Calculated properties

We ran rev-vdW-DF2 on the elementary step CH3* + * → CH2* + H* on NiSi2(111) with Si termination and found that its d(C–H) at the transition state for the bond being cleaved is 1.75 Å, its ν‡ (magnitude of the imaginary frequency, fixed slab) is 685 cm^-1, its transition-state net Bader charge of the adsorbate is -1.05 e and its E_ZPE(TS) − E_ZPE(IS) is -0.16 eV.
We ran rev-vdW-DF2 on the reaction CpH* → (Cp)* + H* on Co/Si-terminated CoSi2(110) and found that its d(C–H) at the transition state for the bond being cleaved is 1.70 Å, its ν‡ (magnitude of the imaginary frequency, fixed slab) is 866 cm^-1, its transition-state net Bader charge of the adsorbate is -2.34 e and its E_ZPE(TS) − E_ZPE(IS) is -0.16 eV.
When the reaction C2H5* → C2H4* + H* on Mo(110) is calculated with rev-vdW-DF2, the d(C–H) at the transition state for the bond being cleaved is 1.54 Å, the ν‡ (magnitude of the imaginary frequency, fixed slab) is 961 cm^-1, the transition-state net Bader charge of the adsorbate is -0.67 e and the E_ZPE(TS) − E_ZPE(IS) is -0.13 eV.
When the reaction C2H6* → C2H5* + H* on Si-terminated ZrSi2(021) (axes c < a < b) is calculated with rev-vdW-DF2 (remark: the barrier may be too low, as DFT didn't follow the whole path), the d(C–H) at the transition state for the bond being cleaved is 1.75 Å, the ν‡ (magnitude of the imaginary frequency, fixed slab) is 303 cm^-1, the transition-state net Bader charge of the adsorbate is -0.79 e and the E_ZPE(TS) − E_ZPE(IS) is -0.14 eV.